Calculated properties

Q: What does LDA give for a sheet of BSe (two layers, parallel, Se over B)?
A: The ionization potential is 5.57 eV.

Q: What does LDA give for a two-dimensional structure of Br1 Lu1 O1 (two layers, turned 180°, Br over O)?
A: The ionization potential is 7.28 eV.

Q: What does r²SCAN+rVV10 give for a two-dimensional structure of At2 Pb1 (two layers, turned 180°, At over At)?
A: The ionization potential is 5.95 eV.

Task: estimate the SCAN result for a two-dimensional structure of ordered AgBr₀.₅I₀.₅ (two layers, turned 180°, I over Br) (remark: doubtful).
Answer: ionization potential 6.32 eV

Q: What does HSE06+D3 give for a two-dimensional structure of Ge1 P1 (two layers, turned 180°, P over Ge) (remark: doubtful)?
A: The ionization potential is 5.67 eV.